Al4AsP3 (P-43m, no. 215) was studied in GFN1-xTB (tight binding), where its longitudinal wave speed c_L in a polycrystal equals 6.629 km/s, its polycrystalline transverse sound velocity equals 3.659 km/s and its Debye temperature from elastic constants equals 437.1 K. Within PET-OMAD-S (machine-learned potential), B2 MgAg is found to have a longitudinal wave speed c_L in a polycrystal of 4.074 km/s, a polycrystalline transverse sound velocity of 2.089 km/s and a Debye temperature from elastic constants of 267.6 K.